HSE06 run on barium perrhenate (I-4) finished: theoretical smallest direct gap = 5.56 eV
HSE06 run on BrCl3S (Pc) finished: theoretical smallest direct gap = 3.09 eV
HSE06 run on H2ILu3O3 (R3m) finished: theoretical smallest direct gap = 2.01 eV
HSE06 run on Au(NH3)Br (P21/m) finished: theoretical smallest direct gap = 3.33 eV